Computed values

r2SCAN run on OsRuAs4 (P2/m) finished: mass density = 9.64 g cm⁻³, energy above the lowest-energy combination of other phases = -2 meV per atom, cohesive energy E_c = 4.68 eV/atom
PBEsol run on cubic double perovskite TaScBa2O6 finished: net magnetic moment μ = 0.00 Bohr magnetons per atom